Simulation summary

gallium antimonide, missing Sb atom, charge -1, atom: Sb with 4 Ga at 2.64 to 2.70 Å, 4.3 Å from the defect by r2SCAN ΔSCF (remark: such values missed their lab check, which had only other elements; metastable, as the same atoms form a lower defect; one k-point can split like atoms by about 0.3 eV) → Sb 3d binding energy shift with respect to the pristine bulk -0.36 eV, initial-state Sb 3d binding-energy shift with respect to the pristine crystal -0.30 eV, ΔE$_{B}$(Sb 3d) due to final-state effects (vs. the pristine host) -0.06 eV